DFT results

Crystal  Space group  System  Functional  Remark  Result
LiIrBi2O6  R3  Sb substituting for Bi (Sb_Bi) (site 2 of 2), on 1 of 6 sublattice sites  DFT (PBEsol)  -  near-Fermi-level density of states (DOS, window half-width ≈ 0.4 eV) 0.432 states/eV per atom
ordered GaP0.5As0.5  -  (010)-oriented film, t_film ≈ 14 Å, surface ∥ parent {11-20}_hex, Sb replacing the outermost As  OFR2  -  conduction band minimum below the vacuum level 4.10 eV
BaPt2Zn2  I4/mmm  -  HSE06 hybrid DFT  -  near-Fermi-level density of states (DOS, window half-width ≈ 0.4 eV) 0.279 states/eV per atom
AgTl2CrCl6  C2/m  (010) surface, 10.3 Å film  HSE06 hybrid DFT  -  net spin moment 0.30 μB per atom
6R-TaSe2  R3m  Re substituting for Ta (site 2 of 2), 1 in 8  HSE06 hybrid DFT  doubtful: it includes the strain energy of another functional's geometry  substitution energy E_sub 0.89 eV
Rh4PtAl5  P4/mmm  -  HSE06 hybrid DFT  -  near-Fermi-level density of states (DOS, window half-width ≈ 0.4 eV) 0.220 states/eV per atom
Pd8Al2Sb  C2/m  -  DFT (PBEsol)  -  Debye temperature from elastic wave velocities 276.0 K
Ti2ZnN  P63/mmc  Mo substituting for Zn (Mo_Zn), on 1 of 8 sublattice sites  r2SCAN meta-GGA  -  lattice constant a 2.977 Å; unit-cell parameter c 13.44 Å; avg. dopant–NN distance (12 neighbors) 2.885 Å; atomic volume change ΔΩ/Ω0 -0.780 %
U2Fe2Sn  P4/mbm  (100) surface, 7.2 Å film  DFT (PBEsol)  -  near-Fermi-level density of states (DOS, window half-width ≈ 0.2 eV) 1.765 states/eV per atom; spin polarisation of the electronic states near the Fermi level 31.53 %
ScCuSe2  C2/m  (001) surface plane, 11.7 Å thick layer  DFT (PBEsol)  -  VBM depth below vacuum 4.65 eV
AgHg2InTe4  I-42m  Al substituting for Hg (Al_Hg), on 1 of 8 sublattice sites  DFT (PBEsol)  doubtful  substitution energy E_sub -0.15 eV
LaRhNiSnSb  P4/nmm  (100) surface, 6.6 Å film  r2SCAN meta-GGA  -  average nearest-neighbor distance ⟨dNN⟩ 2.677 Å; slab thickness between the outermost nuclei 4.742 Å; shortest interatomic distance 2.424 Å
KBaSb  F-43m  (110) surface, 11.5 Å film  DFT (PBEsol)  -  VBM depth below vacuum 3.05 eV
Ru3Sn2S2  R-3m  neutral Sn-on-Ru antisite (Sn_Ru), 28-atom simulation cell  HSE06 hybrid DFT  -  near-Fermi-level density of states (DOS, window half-width ≈ 0.4 eV) 0.372 states/eV per atom
AgCuTeO  P4/nmm  (100) surface plane, 11.3 Å thick layer  r2SCAN meta-GGA  -  near-Fermi-level density of states (DOS, window half-width ≈ 0.2 eV) 0.424 states/eV per atom
TaNbC  P3m1  (11-20) surface plane, 7.8 Å thick layer  optB86b-vdW  -  workfunction 3.77 eV
Na2CdTiO4  I-4  -  MACE-MPA-0 (machine-learned potential)  -  formation energy per atom -2.20 eV atom⁻¹
CdSbP  C2  Sn substituting for Sb (Sn_Sb), on 1 of 8 sublattice sites  r2SCAN meta-GGA  -  substitution energy E_sub 0.79 eV
Pd6Au5Al  Immm  -  DFT-LDA  -  near-Fermi-level density of states (DOS, window half-width ≈ 0.4 eV) 0.447 states/eV per atom
LiFePb2O6  R3  neutral Pb-site vacancy (V_Pb) (site 2 of 2), 40-atom simulation cell  AM05  -  near-Fermi-level density of states (DOS, window half-width ≈ 0.4 eV) 0.236 states/eV per atom; spin polarisation of the electronic states near the Fermi level -80.01 %; net spin magnetisation per cell 8.085 μ_B; maximum spin magnetic moment on a single atom 1.762 μ_B
PtAg3  Pm-3m  -  BEEF-vdW  -  near-Fermi-level density of states (DOS, window half-width ≈ 0.2 eV) 0.303 states/eV per atom; avg. Fermi velocity vF 9.354 10⁵ m/s
rutile RuO2  -  Ge substituting for Ru (Ge_Ru), on 1 of 8 sublattice sites  HSE06 hybrid DFT  -  near-Fermi-level density of states (DOS, window half-width ≈ 0.4 eV) 0.201 states/eV per atom
InGa4As4Sb  Imm2  Se substituting for Sb (Se_Sb), on 1 of 5 sublattice sites  DFT-LDA  doubtful: it includes the strain energy of another functional's geometry  substitution energy E_sub -0.53 eV
ScCu2O4  C2/c  -  DFT (PBEsol)  doubtful: it relaxed to a cell whose proportions differ from the given one's by over 8%  near-Fermi-level density of states (DOS, window half-width ≈ 0.4 eV) 0.413 states/eV per atom; spin polarisation of the electronic states near the Fermi level 27.72 %; maximum spin magnetic moment on a single atom 0.227 μ_B